Task: estimate the r2SCAN meta-GGA result for Mn2Fe2PdPt5Ni6 (space group Fmm2).
Answer: magnetization M 1.33 μ_B/atom

Q: What does r2SCAN meta-GGA give for Mn3FePd4 (space group P2/m) (+1% biaxial strain in the (001) plane)?
A: The magnetization M is 2.12 μ_B/atom.

Task: estimate the r2SCAN meta-GGA result for MnAu2Ag6 (space group P-1).
Answer: magnetization M 0.49 μ_B/atom

Task: estimate the HSE12s result for VTe (vanadium monotelluride) (space group Cmcm) (under biaxial strain of -2% in the (001) plane).
Answer: magnetization M 0.00 μ_B/atom

Task: estimate the r2SCAN meta-GGA result for VCo4Ga3 (space group Cmmm) (Cmmm ordering, 33% unlike pairs).
Answer: magnetization M 0.31 μ_B/atom

Q: What does r2SCAN meta-GGA give for RhCo3 (space group P-6m2) (keeping the FeCo3 lattice)?
A: The magnetization M is 1.49 μ_B/atom.

Q: What does EV93 give for Fe6In2SnSb (space group P-6m2) (spins ferromagnetic)?
A: The magnetization M is 1.42 μ_B/atom.

Q: What does HSE06 hybrid DFT give for BaCaMn4Bi4 (space group Pm) (remark: not the ground state)?
A: The magnetization M is 1.68 μ_B/atom.

Task: estimate the OFR2 result for MnCu5Sb (space group P4/mmm).
Answer: magnetization M 0.60 μ_B/atom

Task: estimate the GGA-PBEsol result for CoNi5 (space group P4/mmm) (+1.5% biaxial strain in the (001) plane, other dimensions held).
Answer: magnetization M 0.80 μ_B/atom

Q: What does PBEsol+SOC give for TlFeCl6 (space group R-3)?
A: The magnetization M is 0.62 μ_B/atom.

Task: estimate the HSE06 hybrid DFT result for VHfS4 (space group I-4) (spins alternating (001) planes).
Answer: magnetization M 0.00 μ_B/atom

Q: What does GGA-PBEsol give for CoPtAs (space group F-43m)?
A: The magnetization M is 0.07 μ_B/atom.

Task: estimate the WC result for Ca3HfCrO7 (space group I4mm).
Answer: magnetization M 0.17 μ_B/atom

Task: estimate the optB88-vdW result for Fe6CN2 (space group P-31m).
Answer: magnetization M 0.95 μ_B/atom

Q: What does GGA-PBEsol give for Ce2Se2BrCl (space group P-4m2)?
A: The magnetization M is 0.32 μ_B/atom.

Q: What does r2SCAN meta-GGA give for CrRuFeAl (space group F-43m)?
A: The magnetization M is 0.76 μ_B/atom.

Task: estimate the r2SCAN meta-GGA result for ZrMn2Al5 (space group I4/mmm).
Answer: magnetization M 0.00 μ_B/atom

Task: estimate the BLYP result for Fe2WCSn (space group P4/mmm) (under biaxial strain of -2% in the (001) plane).
Answer: magnetization M 0.69 μ_B/atom

Task: estimate the GGA-PBEsol result for Co3Pt2Cu2 (space group C2/m).
Answer: magnetization M 0.83 μ_B/atom

Task: estimate the HSE12s result for UPdSb2 (space group P4/nmm).
Answer: magnetization M 0.00 μ_B/atom

Task: estimate the HSE06 hybrid DFT result for HfZrIr2Co2In2 (space group P-4m2) (under biaxial strain of -2.4% in the (001) plane).
Answer: magnetization M 0.25 μ_B/atom

Task: estimate the HSE06 hybrid DFT result for La2NiVO6 (space group R-3).
Answer: magnetization M 0.10 μ_B/atom

Q: What does DFT-LDA give for LaCoAs (space group I41md) (on the lattice of LaPtAs)?
A: The magnetization M is 0.17 μ_B/atom.

Q: What does r2SCAN meta-GGA give for Ta2MnSe4 (space group C2/m) (spins parallel)?
A: The magnetization M is 0.68 μ_B/atom.

Task: estimate the GGA-PBEsol result for AgFeIr2 (space group Fm-3m).
Answer: magnetization M 0.85 μ_B/atom

Task: estimate the optB88-vdW result for BaSrRu2O6 (space group Imm2).
Answer: magnetization M 0.30 μ_B/atom

Task: estimate the DFT-LDA result for MnPd (space group P4/mmm) (+1.5% uniaxial strain along [001]).
Answer: magnetization M 0.00 μ_B/atom

Q: What does WC give for Sc5Co4Si (space group P4/mmm)?
A: The magnetization M is 0.14 μ_B/atom.

Task: estimate the GGA-PBEsol result for BaMn2As2 (barium manganese arsenide) (space group I4/mmm) (under biaxial strain of -1% in the (100) plane).
Answer: magnetization M 0.00 μ_B/atom

Task: estimate the r2SCAN meta-GGA result for MnFeHfGe2 (space group I-4m2).
Answer: magnetization M 1.08 μ_B/atom

Q: What does rVV10 give for CrPdP (space group P-62m) (spins up-up-down)?
A: The magnetization M is 0.34 μ_B/atom.